DFT results

Formula; Symmetry; Case; Functional; 589 nm refractive index with excitonic contributions included; experiment
NaInSnF6; No. 149; -; G0W0+BSE; 1.570; -
CsRb2I3; No. 164; -; HSE06+BSE; 1.890; -
BaSr2S3; No. 164; -; HSE06+BSE; 2.386; -
ordered Mg0.25Zn0.75Se; No. 115; at the lattice parameters of MgZn3S4; G0W0+BSE; 2.536; -
Al3BN4; P-43m; +1% biaxial strain in the (110) plane, other dimensions held; HSE06+BSE; 2.232; -
ZnAl2S4 (zinc aluminum sulfide); No. 111; at the lattice parameters of ZnAl2Se4; HSE06+BSE; 2.442; -
Ruddlesden-Popper dibarium stannate; No. 139; -; HSE06+BSE; 2.086; -
MgO; Fm-3m; +0.5% uniaxial strain along [111]; HSE06+BSE; 1.853; unstrained MgO (Fm-3m): refractive index = 1.737 (polycrystal, at 587.6 nm, hot-pressed, Irtran 5)
CaInBr3; No. 63; -; G0W0+BSE; 2.126; -
ordered Mg0.5Zn0.5S0.5Se0.5; No. 115; +3% (001) biaxial strain, out-of-plane dimension fixed; HSE06+BSE; 2.548; -
MgBe2S3; No. 9; -; HSE06+BSE; 2.360; -
rock salt strontium monoxide; No. 225; (001) in-plane biaxial strain of -0.8%; HSE06+BSE; 2.080; unstrained SrO (rock-salt, Fm-3m): refractive index = 1.87 (at 589 nm)